Simulation summary

With r²SCAN, we obtain for Si: silicon with 5 H added, structure 99509b an energy from the start of -1.43 eV.